DFT results

When a 2D form of rhombohedral BiSbSe₃ (R3m) (thickness of 3 layers) is calculated with HSE06 hybrid DFT, the calculated energy band gap is 0.55 eV.